DFT results

* Bi2Pd3S2 (space group R-3m): PBE (remark: doubtful: it includes the strain energy of another functional's geometry) enthalpy of formation -0.28 eV/atom
* NiCoFe2 (space group P4/mmm): PBE (remark: doubtful: it includes the strain energy of another functional's geometry) enthalpy of formation 0.05 eV/atom
* Pt2SSe3 (space group P-1): r²SCAN+rVV10 (remark: doubtful: it includes the strain energy of another functional's geometry) enthalpy of formation -0.45 eV/atom
* Si2AlMo2N5 (space group R3m): r2SCAN (remark: doubtful: it includes the strain energy of another functional's geometry) enthalpy of formation -0.57 eV/atom
* SbTaC2 (space group P3m1): LDA (remark: doubtful: it includes the strain energy of another functional's geometry) enthalpy of formation 0.68 eV/atom
* Al4P2NSb (space group Pmm2): PET-OMAD-S (machine-learned potential) enthalpy of formation -0.50 eV/atom
* PbZn3Te4 (space group P3m1): PBE enthalpy of formation -0.37 eV/atom
* Pb2NiSe2Te (space group P3m1): PBE (remark: doubtful: it includes the strain energy of another functional's geometry) enthalpy of formation -0.25 eV/atom
* VCoBa3O7 (space group Aea2): PBE+U enthalpy of formation -2.60 eV/atom
* Co4ZrSc (space group F-43m): SevenNet-0 (machine-learned potential) enthalpy of formation -0.35 eV/atom
* ZnMgSe2 (space group R3m): PBE enthalpy of formation -0.97 eV/atom
* NiPtFeMn (space group P3m1): PBEsol (remark: doubtful) enthalpy of formation 0.01 eV/atom
* GaBP2 (space group R3m): PET-MAD-S 1.6 (machine-learned potential) enthalpy of formation -0.27 eV/atom
* Al2AsBi (space group P3m1): r2SCAN enthalpy of formation -0.23 eV/atom
* wurtzite SiC: MACE-MPA-0 (machine-learned potential) enthalpy of formation -0.27 eV/atom; vs experimental value: SiC (β, cubic, F-43m): formation enthalpy = -65.3 kJ/mol (298 K)
* MoW3S8 (space group P-6m2): r2SCAN (remark: doubtful: it includes the strain energy of another functional's geometry) enthalpy of formation -0.92 eV/atom
* Ag8S (space group Immm): AM05 (remark: doubtful: it includes the strain energy of another functional's geometry) enthalpy of formation 0.20 eV/atom
* VTaC2 (space group P-6): PBEsol (remark: doubtful: it includes the strain energy of another functional's geometry) enthalpy of formation -0.05 eV/atom
* MnCoB2P2 (space group Pm): PBEsol enthalpy of formation -0.16 eV/atom
* InNiSi (space group I4mm): r²SCAN+rVV10 (remark: doubtful: it includes the strain energy of another functional's geometry) enthalpy of formation 0.07 eV/atom
* VW2TiSi4 (space group Pmm2): PET-MAD-S 1.6 (machine-learned potential) (remark: doubtful: it relaxed to a cell whose proportions differ from the given one's by over 8%) enthalpy of formation -0.19 eV/atom
* TiMg2SiO6 (space group Cm): MACE-MPA-0+D3(BJ) (machine-learned potential) enthalpy of formation -2.95 eV/atom
* Hf2Si2Ge3C (space group Fmm2): rev-vdW-DF2 (remark: doubtful: it includes the strain energy of another functional's geometry) enthalpy of formation 0.17 eV/atom
* NbTaO5 (space group P2/m): PBE (remark: doubtful: it includes the strain energy of another functional's geometry) enthalpy of formation -2.74 eV/atom